Simulation summary

Calculations on Cr3Fe2K2O9 [P-3m1] (element: K) with r²SCAN+U yield a mean voltage of filling it with K of 1.86 V.